First-principles data

| Compound | Symmetry | Functional | Volume [Å³ per atom] |
|---|---|---|---|
| triclinic Cs8TaNbAs2S6 | P1 | HSE06+D3 | 34.8 |